Computed values

Y₄Sb₃Se [Pmm2, orthorhombic]
functional: BEEF-vdW
ΔH_f: -1.23 eV atom⁻¹

Ge₄Se₃Te, nanosheet
functional: hybrid DFT (HSE06)
theoretical lowest direct bandgap: 1.143 eV
harmonic mean of the directional hole effective masses: 0.099 m0